Computed values

PBE+D3(BJ) run on In2SeS (space group R3m), Te substituting for S, 1 in 7 finished: substitutional energy = 0.7 eV
PBE run on GaAlIn2Cd2O8 (space group C2/m, #12) finished: CBM effective mass = 0.18 m_e
PBE+D3(BJ) run on alpha-SnO (space group P4/nmm, #129), two-dimensional structure, 3 layers finished: average nearest-neighbor distance = 2.244 Å, height difference Δz between the highest and lowest atoms = 11.93 Å, average interlayer spacing = 4.792 Å
PET-MAD-S 1.6 (machine-learned potential) run on Nb2Ti2CN3 (space group I4/mmm, #139) finished: E_form = -1.4 eV per atom
PBE run on PtSeTe (space group P3m1), (11-20) surface, 7.8 Å film finished: E_vac − E_F = 4.9 eV
HSEsol run on ordered GaTe0.25Se0.75 (space group P3m1, #156), bismuth-on-tellurium substitution (Bi_Te), 1 in 4 (remark: doubtful: the step to a band edge, which was taken from another method's bands, may not hold here) finished: calculated E_LUMO − E_HOMO = 0.000 eV
r2SCAN+rVV10 run on B2 RuZr, manganese-on-zirconium substitution (Mn_Zr), 1 in 16 finished: average DOS within approximately ±0.4 eV of the Fermi level = 0.278 states/eV per atom, spin polarization near the Fermi level = 6.33 %, total magnetization of the cell = 4.752 μB, largest local spin magnetic moment μ_spin = 4.152 μB
HSE06@PBE run on Sr2PdO3 (space group Immm), (001) surface, 19.1 Å film finished: calculated VBM–CBM gap = 2.0 eV
PBEsol run on In2CTe (space group R3m), Zn substituting for In (3-fold site), 25% Zn finished: length of lattice vector a = 3.806 Å, lattice parameter c = 21.80 Å, average bond length at the dopant site (3 nearest neighbors) = 2.204 Å, volumetric strain based on volume per atom = -6.525 %
r2SCAN+D4 run on Sb6Se2Te7 (space group C2/m, #12), neutral antimony-site vacancy (V_Sb) (site 2 of 2), 30-atom cell finished: calculated maximum gap around the Fermi energy = 0.313 eV, calculated E_LUMO − E_HOMO = 0.000 eV
PET-OMat-S (machine-learned potential) run on CsCl-type AlRu, neutral antisite aluminum on the ruthenium sublattice (Al_Ru), 32-atom cell, Ru-rich finished: defect formation enthalpy ΔH_f = 1.3 eV
PBE+D3(BJ) run on Mg2Br3I (space group P3m1) finished: length of lattice vector a = 3.905 Å, lattice parameter c = 12.80 Å
PBE+U run on rutile VO2, (1 0 0) surface plane, 9.1 Å film (remark: doubtful) finished: average DOS within approximately ±0.2 eV of the Fermi level = 0.621 states/eV per atom
WC run on Bi3SbSe4Te2, sheet (remark: doubtful: it includes the strain energy of another functional's geometry) finished: E_form = -0.3 eV per atom
BLYP+D3 run on ordered Hg0.5Zn0.5S (space group P3m1, #156) finished: calculated maximum gap around the Fermi energy = 0.570 eV, calculated E_LUMO − E_HOMO = 0.570 eV
MACE-MPA-0 (machine-learned potential) run on NbAlO4 (space group Cmc21, #36) finished: mean atomic volume = 12 Å3/atom